{"compound": "PaOF₂", "space_group": "No. 194", "method": "r²SCAN", "calculated band-gap energy [eV]": 0.53}
{"compound": "NaCoZr₂F₁₁", "space_group": "No. 12", "method": "r2SCAN+U", "remark": "the magnetic order is undecided", "magnetization M [μ_B/atom]": 0.20}
{"compound": "LiVF3", "space_group": "R-3m", "method": "r²SCAN", "average volume per atom [Å³ per atom]": 9.5}
{"compound": "NaSrCdBi", "space_group": "No. 216", "method": "r²SCAN", "formation energy [eV/atom]": -0.56}
{"compound": "RbVF6", "space_group": "R-3m", "method": "GGA-PBE", "crystallographic density D_x [g/cc]": 3.02, "energy above the convex hull of competing phases [meV atom⁻¹]": -172, "cohesive energy of the solid [eV/atom]": 4.52}
{"compound": "SrOsF8", "space_group": "P-42m", "system": "start: HSE06", "method": "G0W0 from HSE06", "minimum direct G0W0 band gap (HSE06 starting point) [eV]": 4.25, "difference between the lowest direct and fundamental band gaps (E_dir − E_g) from G₀W₀ on top of HSE06 [eV]": 0.00}
{"compound": "BaSrPt₂O₆", "space_group": "No. 156", "method": "r²SCAN", "crystallographic density D_x [g/cc]": 7.79, "energy above the convex hull of competing phases [meV atom⁻¹]": 51, "cohesive energy of the solid [eV/atom]": 4.88}
{"compound": "Mn₂Co₄SbAs", "space_group": "No. 166", "method": "r²SCAN", "largest atom-resolved magnetic moment [μ_B]": 3.48, "magnetic polarization J [T]": 1.39, "magnitude of the spin polarisation P at the Fermi energy [%]": 100, "magnetic energy difference ΔE = E_other − E_FM (lowest-energy other order) [meV per magnetic atom]": 197}
{"compound": "Li₂CuCr₂O₈", "space_group": "No. 2", "method": "r²SCAN", "V_ox vs. Li [V]": 4.08, "cathodic limit vs. Li [V]": 3.68, "Li capacity of the first oxidation step [mAh/g]": 87, "Li capacity of the first reduction step [mAh/g]": 87}
{"compound": "La2AlO3N", "space_group": "I4mm", "method": "r2SCANh", "calculated band-gap energy [eV]": 2.20}
{"compound": "Ni2ZnAl", "space_group": "Fm-3m", "method": "r²SCAN", "formation energy [eV/atom]": -0.46}
{"compound": "Fe2TiAl", "space_group": "Fm-3m", "method": "GGA-PBE", "largest atom-resolved magnetic moment [μ_B]": 0.61, "magnetic polarization J [T]": 0.22, "magnitude of the spin polarisation P at the Fermi energy [%]": 87, "magnetic energy difference ΔE = E_other − E_FM (lowest-energy other order) [meV per magnetic atom]": 24, "experiment": "Fe2TiAl (phase not stated): saturation moment per atom 0.0275 μB (4.2 K)"}
{"compound": "LiMo₂O₄", "space_group": "No. 2", "method": "r2SCAN+rVV10", "compression modulus [GPa]": 110}
{"compound": "TlAuI₂", "space_group": "No. 12", "method": "HSE", "formation energy [eV/atom]": -0.43}
{"compound": "NbI4", "space_group": "Cmc21", "method": "HSE", "calculated band-gap energy [eV]": 1.05}
{"compound": "LiZnPS₄", "space_group": "No. 113", "method": "HSE", "calculated direct band gap [eV]": 3.95}